Calculated properties

[PBE+D3(BJ)] NbW2MoSe8 (Imm2): formation energy per atom = -0.65 eV per atom
[r2SCAN meta-GGA] Hf5CuSn3 (P63/mcm), +1% biaxial strain in the (0001) plane: electronic DOS in a window of about ±0.4 eV centered on the Fermi energy = 0.680 states/eV per atom, energy difference ΔE with respect to the unstrained lattice = 3.656 meV/atom, average in-plane stress (tensile positive) = 2.760 GPa
[PET-MAD-S 1.6 (machine-learned potential)] rock-salt NiO: B0 = 225 GPa [experiment: bulk modulus = 205 GPa]
[r2SCAN meta-GGA] BiSbI6, two-dimensional crystal (remark: without LO-TO splitting): highest Γ-point phonon frequency = 164 cm-1
[HSE06@PBE] CaZn3O4 (Amm2), +1% biaxial strain in the (010) plane: calculated lowest direct band-gap energy E_dir = 2.803 eV
[DFT-LDA] Al2NP (R3m): volume = 14.6 Å3/atom
[DFT (PBEsol)] YSc2AlN4 (R3m) (remark: doubtful: it includes the strain energy of another functional's geometry): formation energy per atom = -1.80 eV per atom
[DFT-LDA] ZrPtGe (F-43m): elastic stiffness c44 = 82.08 GPa